Formula & Symmetry & Case & Theory & Remark & Result \\
\hline
Cu$_3$NiCo$_3$ & I4mm & - & GGA-PBEsol & - & density of states within about 0.2 eV of the Fermi energy 0.861 states/eV per atom; spin polarization near E$_F$ -59.88 %; maximum site-projected spin moment 1.620 μ_B \\
InZn$_7$Ca$_2$ & C222 & Li-on-Zn substitution (site 3 of 5), 1 in 21 & GGA-PBEsol & - & substitution energy E$_{sub}$ -0.07 eV \\
Al$_8$Ir$_2$W & Immm & (001) slab, 16.5 Å film & HSEsol+SOC & doubtful: it includes the strain energy of another functional's geometry & surface energy γ 2.16 J/m2 \\
NbInO$_4$ & P2/c & (001) slab, 7.7 Å film & optB86b-vdW & - & CBM depth below vacuum 4.10 eV \\